Relaxed structures from a DFT study of interstitial Be at the Sb core of the 30° Shockley partial in GaSb (F-43m)

They can include metastable forms and reference structures, such as a clean host or a free molecule. Learned potentials proposed many of the starting structures, and made any amorphous part.

The defect in the dipole's cell (BeGa288Sb288), relaxed in r2SCAN:
577
Lattice="23.1983 -21.2788 1.0439 21.9976 21.2788 -0.9209 0 0 17.3492" pbc="T T T"
Sb 13.52 10.18 -0.389
Ga 16.046 11.054 -0.25
Ga 31.08 11.076 -0.314
Sb 18.606 6.636 -0.199
Sb 26.133 6.625 -0.166
Ga 21.117 7.511 -0.164
Ga 28.628 7.507 -0.224
Sb 21.09 10.167 -0.178
Sb 28.597 10.161 -0.228
Ga 23.598 11.047 -0.172
Sb 16.072 13.718 -0.22
Ga 26.105 14.588 -0.166
Ga 18.67 3.98 -0.127
Ga 26.204 3.972 -0.108
Sb 23.601 13.706 -0.134
Ga 18.595 14.594 -0.144
Sb 26.133 17.249 -0.084
Sb 18.659 17.252 -0.055
Ga 16.385 0.442 0.047
Ga 23.831 0.432 0.05
Ga 21.181 18.15 -0.025
Be 9.522 -0.668 0.067
Sb 13.922 -0.477 0.135
Ga 14.023 -3.131 0.292
Ga 29.066 -3.097 0.262
Sb 31.694 -7.504 0.432
Sb 34.228 -3.878 0.431
Ga 11.589 -6.731 0.485
Ga 34.212 -6.564 0.533
Sb 11.576 -4.098 0.509
Sb 9.081 -7.567 0.644
Ga 6.641 -3.168 0.784
Ga 36.774 -3.037 0.928
Sb 6.852 -0.477 0.972
Ga 4.334 0.468 0.982
Sb 44.586 -0.462 1.188
Ga 42.113 0.448 1.251
Sb 4.59 3.115 1.297
Sb 36.934 -0.392 1.406
Ga 7.132 3.988 1.389
Sb 7.19 6.65 1.479
Ga 37.317 4.055 1.621
Sb 37.356 6.693 1.657
Ga 9.727 7.499 1.69
Sb 12.353 3.034 1.847
Sb 34.832 3.22 1.823
Ga 32.363 7.567 1.796
Sb 32.342 10.207 1.825
Ga 12.26 11.098 1.752
Sb 14.811 6.632 1.863
Sb 29.889 6.636 1.935
Sb 17.313 10.175 1.933
Ga 14.862 3.97 1.95
Ga 29.949 3.98 2.002
Sb 22.375 6.622 2.013
Ga 17.33 7.515 1.954
Ga 24.876 7.501 2.004
Sb 24.843 10.155 1.994
Ga 27.341 11.032 1.951
Ga 19.83 11.053 1.988
Sb 19.845 13.712 2.027
Sb 27.33 13.683 1.989
Ga 22.357 14.598 2.046
Sb 32.52 -0.437 2.127
Sb 19.941 3.09 2.064
Sb 27.465 3.088 2.063
Ga 22.443 3.969 2.075
Sb 22.411 17.256 2.134
Ga 24.921 18.155 2.115
Sb 25.133 -0.455 2.208
Ga 20.078 0.439 2.229
Ga 27.624 0.434 2.165
Ga 22.768 -17.266 2.349
Sb 10.29 -0.664 2.299
Sb 17.586 -0.448 2.265
Ga 12.679 0.418 2.288
Sb 20.264 -18.167 2.381
Sb 22.834 -14.611 2.429
Ga 25.344 -13.723 2.442
Ga 22.832 -6.641 2.437
Sb 22.771 -3.987 2.367
Ga 17.744 -3.1 2.388
Ga 25.273 -3.107 2.372
Ga 17.849 -13.707 2.492
Sb 17.855 -11.058 2.517
Sb 25.37 -11.066 2.471
Ga 20.352 -10.176 2.471
Ga 27.886 -10.187 2.519
Sb 20.331 -7.523 2.452
Sb 27.879 -7.528 2.491
Ga 15.309 -6.654 2.529
Sb 15.261 -4 2.472
Sb 30.354 -3.98 2.474
Ga 32.863 -3.054 2.527
Ga 12.843 -10.195 2.647
Ga 30.394 -6.64 2.573
Sb 32.946 -11.099 2.684
Sb 12.82 -7.547 2.667
Sb 35.479 -7.501 2.738
Ga 10.329 -3.263 2.712
Ga 34.808 0.707 2.657
Ga 7.824 -6.727 2.84
Sb 7.839 -4.086 2.924
Ga 38.012 -6.654 2.981
Sb 38.065 -3.993 3.07
Ga 40.614 -3.129 3.167
Sb 3.122 -0.454 3.175
Ga 8.089 0.47 3.22
Ga 0.625 0.451 3.257
Sb 40.884 -0.474 3.4
Ga 38.419 0.392 3.505
Sb 8.42 3.097 3.57
Sb 38.54 3.083 3.731
Ga 36.109 7.569 3.838
Ga 10.998 3.889 3.937
Sb 10.997 6.578 3.898
Sb 13.52 10.182 3.95
Ga 33.627 4.173 3.983
Sb 33.591 6.78 3.977
Ga 13.518 7.503 4.005
Ga 31.095 11.049 4.024
Sb 18.599 6.628 4.14
Ga 28.636 7.514 4.11
Sb 28.599 10.165 4.109
Ga 16.043 11.062 4.089
Sb 16.063 13.728 4.121
Sb 16.152 3.085 4.16
Sb 31.21 3.091 4.154
Ga 18.665 3.972 4.213
Ga 26.205 3.967 4.227
Sb 26.142 6.622 4.169
Ga 21.111 7.507 4.174
Sb 21.087 10.163 4.159
Ga 23.594 11.045 4.166
Sb 23.601 13.703 4.204
Ga 18.588 14.598 4.199
Ga 26.104 14.588 4.176
Ga 31.278 0.409 4.306
Sb 23.714 3.085 4.253
Sb 26.147 17.247 4.259
Sb 18.644 17.256 4.295
Ga 21.164 18.154 4.317
Sb 21.385 -0.451 4.384
Sb 28.809 -0.457 4.387
Ga 16.303 0.439 4.427
Ga 23.873 0.434 4.365
Sb 24.008 -18.164 4.506
Ga 26.529 -17.27 4.523
Ga 21.507 -3.102 4.523
Sb 13.807 -0.475 4.546
Ga 19.022 -17.273 4.569
Sb 19.085 -14.615 4.641
Sb 26.601 -14.611 4.608
Ga 21.584 -13.725 4.605
Sb 21.602 -11.068 4.635
Ga 24.107 -10.183 4.635
Sb 24.091 -7.528 4.615
Ga 26.601 -6.651 4.644
Ga 19.074 -6.642 4.62
Sb 19.015 -3.99 4.553
Sb 26.546 -3.997 4.563
Ga 14.012 -3.125 4.65
Ga 29.051 -3.101 4.605
Ga 29.124 -13.726 4.682
Sb 29.159 -11.062 4.702
Ga 16.604 -10.179 4.695
Sb 16.581 -7.53 4.681
Sb 14.114 -11.073 4.782
Ga 31.685 -10.18 4.824
Sb 31.699 -7.503 4.767
Sb 34.246 -3.881 4.765
Ga 11.561 -6.677 4.861
Ga 34.219 -6.566 4.867
Sb 11.542 -4.02 4.91
Sb 9.078 -7.584 4.988
Ga 6.653 -3.15 5.132
Ga 36.814 -3.081 5.243
Ga 34.894 0.701 5.169
Sb 6.83 -0.483 5.329
Ga 4.362 0.463 5.37
Sb 44.538 -0.456 5.532
Ga 42.051 0.446 5.62
Sb 4.588 3.117 5.643
Sb 37.175 -0.463 5.687
Ga 7.127 4.002 5.722
Sb 7.187 6.66 5.817
Ga 37.343 4.061 5.911
Sb 37.365 6.697 5.981
Ga 9.725 7.503 6.026
Sb 34.874 3.199 6.071
Ga 12.258 11.101 6.09
Sb 12.32 3.021 6.193
Sb 14.8 6.616 6.204
Ga 32.355 7.572 6.183
Sb 32.343 10.207 6.188
Ga 14.847 3.948 6.293
Ga 29.94 3.982 6.301
Sb 22.379 6.623 6.347
Sb 29.882 6.636 6.274
Ga 17.322 7.505 6.292
Ga 24.88 7.501 6.336
Sb 17.309 10.166 6.267
Sb 24.843 10.154 6.33
Ga 19.826 11.044 6.324
Ga 27.341 11.029 6.291
Sb 27.327 13.679 6.332
Sb 32.745 -0.379 6.409
Sb 19.951 3.09 6.398
Sb 27.458 3.086 6.403
Ga 22.451 3.97 6.411
Sb 19.843 13.702 6.361
Ga 22.353 14.591 6.38
Ga 24.909 18.154 6.444
Ga 20.13 0.441 6.534
Ga 27.576 0.432 6.544
Sb 22.404 17.249 6.465
Sb 17.653 -0.458 6.556
Sb 25.1 -0.459 6.566
Sb 20.251 -18.166 6.722
Ga 22.759 -17.267 6.689
Sb 22.768 -3.99 6.705
Ga 17.763 -3.11 6.718
Ga 25.269 -3.11 6.71
Sb 22.83 -14.611 6.766
Ga 17.856 -13.705 6.821
Ga 25.341 -13.721 6.777
Sb 25.372 -11.062 6.807
Ga 20.354 -10.176 6.807
Sb 20.329 -7.524 6.79
Sb 27.888 -7.518 6.828
Ga 22.829 -6.643 6.776
Sb 15.284 -4.016 6.8
Sb 30.377 -3.958 6.806
Ga 32.891 -3.015 6.849
Ga 12.563 0.411 6.759
Sb 17.857 -11.057 6.853
Ga 27.888 -10.18 6.859
Ga 15.327 -6.668 6.859
Ga 30.407 -6.624 6.906
Sb 32.945 -11.096 7.022
Ga 12.856 -10.237 6.965
Sb 12.851 -7.602 6.966
Sb 35.473 -7.499 7.08
Ga 7.822 -6.731 7.179
Ga 10.308 -3.261 7.163
Ga 38.003 -6.649 7.331
Sb 7.82 -4.092 7.279
Sb 38.045 -3.985 7.436
Ga 40.587 -3.114 7.514
Sb 3.067 -0.453 7.498
Ga 0.603 0.459 7.574
Ga 7.935 0.478 7.56
Sb 10.29 -0.671 7.786
Sb 40.766 -0.449 7.78
Ga 38.279 0.486 7.933
Sb 8.391 3.093 7.903
Sb 38.508 3.145 8.08
Sb 10.986 6.581 8.237
Ga 36.116 7.548 8.176
Ga 10.979 3.895 8.278
Ga 33.641 4.004 8.295
Sb 33.628 6.66 8.303
Ga 13.512 7.501 8.342
Sb 13.517 10.179 8.285
Sb 28.595 10.152 8.448
Ga 16.043 11.053 8.424
Ga 31.078 11.062 8.364
Sb 16.174 3.085 8.493
Sb 31.175 3.117 8.481
Ga 18.677 3.982 8.545
Sb 18.608 6.636 8.475
Sb 26.133 6.622 8.508
Ga 21.119 7.511 8.51
Ga 28.627 7.501 8.451
Sb 21.088 10.166 8.497
Ga 23.594 11.044 8.503
Sb 16.068 13.716 8.454
Sb 23.593 13.701 8.542
Ga 18.59 14.593 8.529
Ga 26.093 14.586 8.513
Ga 31.403 0.475 8.552
Sb 23.713 3.083 8.592
Ga 26.205 3.97 8.566
Sb 26.119 17.242 8.595
Sb 18.649 17.251 8.618
Ga 21.167 18.151 8.648
Sb 21.361 -0.453 8.734
Sb 28.91 -0.448 8.686
Ga 16.463 0.447 8.724
Ga 23.844 0.431 8.718
Sb 24.004 -18.159 8.843
Sb 14.018 -0.487 8.815
Ga 19.016 -17.267 8.911
Ga 26.523 -17.257 8.857
Sb 26.598 -14.602 8.945
Ga 21.58 -13.722 8.943
Sb 19.016 -3.995 8.894
Sb 26.554 -3.986 8.898
Ga 21.506 -3.105 8.862
Ga 29.065 -3.097 8.936
Sb 19.078 -14.61 8.98
Ga 29.123 -13.728 9.023
Sb 21.603 -11.065 8.972
Sb 29.157 -11.063 9.042
Ga 16.6 -10.192 9.034
Ga 24.109 -10.18 8.972
Sb 16.579 -7.541 9.023
Sb 24.096 -7.524 8.951
Ga 19.071 -6.648 8.96
Ga 26.607 -6.643 8.979
Ga 14.042 -3.15 8.976
Sb 14.108 -11.087 9.126
Sb 31.693 -7.501 9.107
Sb 34.228 -3.876 9.106
Ga 31.682 -10.178 9.162
Ga 11.614 -6.832 9.174
Ga 34.212 -6.561 9.208
Sb 11.631 -4.219 9.199
Sb 9.082 -7.585 9.322
Ga 6.608 -3.132 9.463
Ga 36.775 -3.035 9.602
Sb 6.639 -0.456 9.651
Ga 4.203 0.485 9.721
Sb 44.555 -0.459 9.85
Ga 42.091 0.45 9.916
Sb 4.563 3.124 9.983
Sb 36.94 -0.39 10.078
Ga 7.123 3.986 10.066
Sb 7.181 6.649 10.16
Ga 37.318 4.053 10.297
Sb 37.357 6.691 10.335
Ga 9.718 7.502 10.367
Ga 12.257 11.099 10.426
Sb 12.366 3.042 10.506
Sb 34.833 3.219 10.499
Sb 14.815 6.634 10.535
Ga 32.363 7.558 10.471
Sb 32.346 10.195 10.5
Ga 14.874 3.974 10.622
Sb 29.889 6.631 10.61
Ga 17.333 7.517 10.628
Sb 17.313 10.176 10.607
Ga 27.344 11.035 10.624
Sb 10.37 -0.682 10.732
Sb 19.951 3.092 10.736
Sb 27.464 3.086 10.738
Ga 22.45 3.972 10.748
Ga 29.948 3.976 10.678
Sb 22.379 6.625 10.687
Ga 24.88 7.504 10.678
Sb 24.845 10.157 10.667
Ga 19.828 11.052 10.663
Sb 19.838 13.709 10.701
Sb 27.336 13.686 10.659
Ga 22.347 14.593 10.72
Sb 32.521 -0.436 10.804
Ga 27.623 0.432 10.841
Sb 22.391 17.25 10.808
Ga 24.893 18.151 10.782
Sb 17.652 -0.455 10.93
Sb 25.132 -0.455 10.885
Ga 12.748 0.434 10.933
Ga 20.126 0.443 10.899
Ga 22.756 -17.261 11.022
Sb 22.773 -3.988 11.043
Ga 25.274 -3.107 11.047
Sb 20.254 -18.165 11.055
Sb 22.828 -14.607 11.102
Ga 25.338 -13.718 11.114
Sb 25.367 -11.062 11.146
Ga 20.353 -10.178 11.146
Sb 20.332 -7.525 11.129
Ga 22.833 -6.642 11.113
Sb 15.289 -4.017 11.145
Sb 30.353 -3.979 11.15
Ga 17.767 -3.109 11.06
Ga 17.85 -13.71 11.167
Sb 17.856 -11.061 11.194
Ga 27.882 -10.181 11.196
Sb 27.877 -7.524 11.167
Ga 15.328 -6.67 11.201
Ga 30.393 -6.638 11.249
Ga 32.862 -3.053 11.202
Ga 12.861 -10.249 11.324
Sb 12.858 -7.615 11.342
Ga 10.351 -3.277 11.315
Ga 34.812 0.706 11.332
Sb 32.942 -11.097 11.359
Sb 35.477 -7.501 11.412
Ga 7.83 -6.712 11.509
Sb 7.846 -4.067 11.577
Ga 38.01 -6.653 11.656
Sb 38.063 -3.992 11.745
Ga 8.097 0.443 11.714
Ga 40.611 -3.127 11.843
Sb 2.99 -0.456 11.863
Ga 0.53 0.461 11.945
Sb 40.884 -0.473 12.08
Ga 38.42 0.392 12.183
Sb 8.443 3.062 12.218
Sb 38.538 3.083 12.409
Ga 36.113 7.562 12.524
Ga 11.013 3.885 12.602
Sb 10.999 6.575 12.565
Sb 13.519 10.182 12.623
Ga 33.627 4.17 12.659
Sb 33.592 6.778 12.654
Ga 13.52 7.504 12.676
Ga 31.095 11.048 12.694
Sb 16.168 3.091 12.83
Sb 31.21 3.091 12.83
Sb 18.606 6.634 12.813
Sb 26.142 6.622 12.844
Ga 21.116 7.51 12.847
Ga 28.636 7.513 12.784
Sb 21.09 10.166 12.833
Sb 28.6 10.163 12.782
Ga 23.596 11.047 12.839
Ga 16.043 11.062 12.763
Sb 16.061 13.728 12.796
Ga 26.104 14.588 12.842
Sb 23.714 3.086 12.929
Ga 18.675 3.979 12.884
Ga 26.205 3.968 12.902
Sb 23.601 13.704 12.875
Ga 18.585 14.597 12.875
Sb 26.142 17.247 12.917
Ga 23.877 0.435 13.047
Ga 31.278 0.409 12.983
Sb 18.639 17.255 12.972
Ga 21.158 18.153 12.995
Sb 28.808 -0.456 13.064
Sb 21.39 -0.45 13.073
Ga 16.369 0.445 13.064
Sb 23.987 -18.158 13.182
Ga 19.019 -17.271 13.246
Ga 26.508 -17.253 13.195
Sb 19.021 -3.991 13.235
Sb 26.544 -3.995 13.241
Ga 21.511 -3.102 13.201
Sb 13.896 -0.469 13.163
Sb 19.083 -14.614 13.319
Sb 26.59 -14.598 13.285
Ga 21.582 -13.723 13.282
Sb 21.6 -11.067 13.313
Ga 24.105 -10.182 13.312
Sb 24.09 -7.527 13.293
Ga 19.078 -6.644 13.299
Ga 26.599 -6.649 13.321
Ga 14.028 -3.125 13.303
Ga 29.051 -3.1 13.282
Ga 29.116 -13.721 13.355
Sb 29.156 -11.058 13.377
Ga 16.607 -10.182 13.374
Sb 16.586 -7.533 13.364
Sb 31.698 -7.502 13.443
Sb 34.246 -3.881 13.441
Sb 14.12 -11.083 13.476
Ga 31.683 -10.179 13.5
Ga 11.583 -6.717 13.498
Ga 34.219 -6.566 13.542
Sb 11.569 -4.07 13.51
Sb 9.086 -7.585 13.649
Ga 6.645 -3.148 13.784
Ga 34.897 0.7 13.846
Ga 36.815 -3.082 13.92
Sb 6.758 -0.464 13.864
Ga 4.296 0.472 13.986
Sb 44.512 -0.458 14.236
Ga 42.033 0.447 14.314
Sb 4.576 3.118 14.302
Sb 37.178 -0.464 14.366
Ga 7.127 3.986 14.36
Sb 7.188 6.649 14.478
Ga 37.344 4.06 14.593
Sb 34.874 3.197 14.748
Sb 37.365 6.696 14.667
Ga 9.727 7.496 14.695
Sb 12.357 3.033 14.849
Ga 12.258 11.098 14.764
Sb 14.811 6.629 14.874
Sb 29.883 6.639 14.949
Ga 32.356 7.576 14.857
Sb 17.314 10.173 14.941
Sb 32.342 10.213 14.862
Ga 14.867 3.967 14.962
Ga 29.94 3.984 14.977
Sb 22.379 6.625 15.023
Ga 17.33 7.514 14.965
Ga 24.88 7.502 15.011
Sb 24.844 10.155 15.003
Ga 19.831 11.049 14.999
Ga 27.343 11.031 14.962
Sb 19.848 13.706 15.035
Sb 27.33 13.682 14.997
Sb 10.22 -0.638 15.085
Sb 32.746 -0.379 15.084
Sb 19.949 3.092 15.075
Sb 27.458 3.088 15.079
Ga 22.449 3.971 15.087
Ga 22.358 14.593 15.054
Sb 22.412 17.25 15.137
Ga 24.919 18.149 15.11
Sb 17.635 -0.451 15.243
Sb 25.097 -0.458 15.25
Ga 20.117 0.442 15.22
Ga 27.575 0.434 15.223
Ga 12.629 0.417 15.33
Sb 20.246 -18.166 15.4
Ga 22.753 -17.264 15.367
Sb 22.827 -14.608 15.445
Sb 22.767 -3.988 15.386
Ga 17.757 -3.103 15.392
Ga 25.268 -3.108 15.389
Ga 17.856 -13.704 15.501
Ga 25.337 -13.717 15.457
Sb 17.856 -11.056 15.535
Sb 25.37 -11.06 15.485
Ga 20.353 -10.174 15.487
Ga 27.887 -10.178 15.535
Sb 20.328 -7.522 15.473
Sb 27.888 -7.517 15.504
Ga 15.321 -6.66 15.533
Ga 22.828 -6.642 15.455
Sb 15.276 -4.007 15.472
Sb 30.377 -3.958 15.481
Ga 32.891 -3.015 15.525
Ga 12.851 -10.218 15.649
Sb 12.84 -7.577 15.65
Ga 30.407 -6.623 15.582
Sb 32.945 -11.102 15.695
Ga 10.306 -3.23 15.721
Sb 35.473 -7.501 15.754
Ga 7.826 -6.732 15.84
Sb 7.825 -4.088 15.921
Ga 38.003 -6.65 16.007
Ga 7.937 0.558 16.027
Sb 38.045 -3.987 16.113
Ga 40.588 -3.116 16.194
Sb 3.096 -0.46 16.161
Ga 0.624 0.456 16.259
Sb 40.764 -0.453 16.473
Ga 38.278 0.483 16.618
Sb 8.415 3.125 16.556
Sb 38.511 3.142 16.759
Ga 11.019 3.888 16.945
Sb 10.993 6.577 16.907
Ga 36.111 7.563 16.856
Ga 33.641 4.008 16.97
Sb 33.627 6.665 16.978
Ga 13.517 7.502 17.014
Ga 31.404 0.476 17.226
Sb 16.165 3.088 17.169
Sb 31.176 3.119 17.156
Sb 23.711 3.085 17.269
Sb 21.343 -0.45 17.42
Sb 28.912 -0.447 17.361
Sb 24.011 -18.161 17.515
Ga 26.531 -17.261 17.527
Ga 21.496 -3.102 17.54
Ga 19.017 -17.268 17.59
Sb 26.601 -14.605 17.619
Ga 21.581 -13.723 17.622
Sb 21.604 -11.066 17.65
Sb 24.098 -7.524 17.628
Ga 19.063 -6.641 17.638
Sb 19.003 -3.987 17.574
Sb 26.555 -3.987 17.574
Sb 19.08 -14.61 17.658
Ga 29.128 -13.735 17.689
Sb 29.16 -11.068 17.713
Ga 16.594 -10.182 17.711
Ga 24.109 -10.18 17.65
Sb 16.567 -7.53 17.703
Ga 26.608 -6.643 17.655
Sb 14.099 -11.068 17.81
Ga 31.684 -10.182 17.835
